First-principles data

a-SiO2 (4.1 OH/nm²), C atom (in C12H14Hf; bonded to H, 2 C and Hf; one of 8 alike) of the adsorbed product of the step O-H* + O-Hf(MeCp)2(OMe)* → (O)2Hf(MeCp)2* + MeOH (earlier: Hf(MeCp)2Me(OMe) binds at O-H and loses Me as CH4), at a coverage of 0.69/nm²
functional: HSE06 ΔSCF on r2SCAN+rVV10 geometries
remark: not checked against measurements; one small patch, and a learned potential made the glass; the surface is metastable, as it has a lower form; the product may have lower forms
core-level C 1s binding-energy shift (relative to C bonded to H, 2 C and Hf in gaseous Hf(MeCp)2Me(OMe), a mean over 4 such atoms): 0.42 eV

Ru(0001), with a full layer of H in fcc hollows, C atom (bonded to 3 H and C; one of 3 alike) of intact adsorbed (3-aminopropyl)triethoxysilane, coverage 0.63 per nm²
functional: r2SCAN ΔSCF on r2SCAN+rVV10 geometries
remark: not checked against measurements; at best metastable, as a reacted form is lower
core-level C 1s binding-energy shift (relative to C bonded to 3 H and C in gaseous APTES, after adding the adsorbate-free surface's work function): -0.48 eV
initial-state part of the C 1s shift (relative to C bonded to 3 H and C in gaseous APTES, after adding the adsorbate-free surface's work function): 0.91 eV
final-state (screening) part of the C 1s shift (relative to C bonded to 3 H and C in gaseous APTES, after adding the adsorbate-free surface's work function): -1.39 eV

fluorinated (001) surface of monoclinic HfO2 with a bridging F coverage of 7.6 nm⁻², C atom (bonded to O and 2 C) of intact adsorbed hexafluoroacetylacetone (enol), at a coverage of 0.95/nm²
functional: r2SCAN ΔSCF on r2SCAN+rVV10 geometries
remark: not checked against measurements; one of several forms of this termination; the surface is metastable, as it has a lower form; at best metastable, as a reacted form is lower
C 1s ΔBE (ref. C in gas-phase hfacH, bonded to O and 2 C, bonds to non-H atoms 1.23, 1.43 and 1.54 Å): -2.14 eV
initial-state part of the C 1s shift (relative to C bonded to O and 2 C in gaseous Hhfac, 1.23, 1.43 and 1.54 Å from its heavy neighbours): -0.86 eV
final-state (screening) part of the C 1s shift (relative to C bonded to O and 2 C in gaseous Hhfac, 1.23, 1.43 and 1.54 Å from its heavy neighbours): -1.28 eV

hydroxylated α-Al2O3 (0001) facet with bridge-bonded OH at a surface concentration of 15.3/nm², C atom (in a molecule with no bond to the surface; bonded to 3 C and Ru; one of 3 alike) of intact adsorbed (2,4-dimethylpentadienyl)(ethylcyclopentadienyl)ruthenium, at a coverage of 0.73/nm²
functional: r2SCAN ΔSCF on r2SCAN+rVV10 geometries
remark: not checked against measurements
core-level C 1s binding-energy shift (relative to C bonded to 3 C and Ru in gaseous Ru(EtCp)(dmpd), a mean over 3 such atoms): -0.78 eV
initial-state part of the C 1s shift (relative to C bonded to 3 C and Ru in gaseous Ru(EtCp)(dmpd), a mean over 3 such atoms): -0.13 eV
final-state (screening) part of the C 1s shift (relative to C bonded to 3 C and Ru in gaseous Ru(EtCp)(dmpd), a mean over 3 such atoms): -0.65 eV